First-principles data

Crystal; Space group; System; Functional; Remark; Result
YMn2Si2; I4/mmm; (100) surface, 7.7 Å film; GGA-PBEsol; -; total magnetic moment per atom 0.78 Bohr magnetons per atom
Pd3AgCu2; P-3m1; (10-10) surface, 7.1 Å film; r2SCAN+SOC; doubtful: it includes the strain energy of another functional's geometry; E_surf 1.64 J/m2
Sc2Co2Si; C2/c; -; r2SCAN meta-GGA; -; average DOS within approximately ±0.2 eV of the Fermi level 0.829 states/eV per atom
Sc4AsSb2Bi; P2/m; neutral Bi-on-As antisite, 32-atom cell; GGA-PBEsol; -; average DOS within approximately ±0.4 eV of the Fermi level 0.227 states/eV per atom